Formula & System & Functional & Remark & E(TS) − E(adsorbed reactants) [eV] & ΔE‡ measured from the separated reactants [eV] & Energy barrier for the back reaction from the adsorbed product complex [eV] \\
\hline
single-silanol-terminated (101) surface of α-cristobalite SiO2 with a hydroxyl density of 4.9 nm⁻² & etch step (*O)3SiH + HF(g) + H2O(g) → (*O)2SiHF + *OH + H2O(g) (HF breaking the Si-O back bond, with H2O as the proton's relay), 1.63 nm² slab model & HSE06-D3(BJ)//r²SCAN+rVV10 with a CCSD(T) cluster correction & r2SCAN+rVV10 missed its lab check on barriers & 1.33 & 0.13 & 0.50 \\